Calculated properties

Formula  Space group  System  Method  Remark  Result
iridium (100) surface with adsorbed NH2  -  1.19 nm² cell  rev-vdW-DF2  -  Φ at 10.1 adsorbates per nm² 3.05 eV; layer-averaged Bader charge of the adsorbates at a surface density of 10.1 nm⁻² -0.31 e; Φ at 11.8 adsorbates per nm² 3.07 eV; layer-averaged Bader charge of the adsorbates at a surface density of 11.8 nm⁻² -0.31 e; Φ at 13.4 adsorbates per nm² 3.15 eV; layer-averaged Bader charge of the adsorbates at a surface density of 13.4 nm⁻² -0.30 e
Co  Fm-3m, no. 225  free-standing 1.1 nm thick (110) film, 9 atomic layers  DFT-PBEsol  this method missed its lab check on elements' work functions  workfunction ϕ 4.54 eV
layer of Ni adatoms on the Al-terminated (100) surface of NiAl  -  1.0 nm² cell  rev-vdW-DF2  the program warned about an electronic state  Φ at 4.0 adsorbates per nm² 4.77 eV; layer-averaged Bader charge of the adsorbates at a surface density of 4.0 nm⁻² -1.36 e; Φ at 6.0 adsorbates per nm² 4.87 eV; layer-averaged Bader charge of the adsorbates at a surface density of 6.0 nm⁻² -1.29 e; Φ at 8.0 adsorbates per nm² 4.90 eV; layer-averaged Bader charge of the adsorbates at a surface density of 8.0 nm⁻² -1.17 e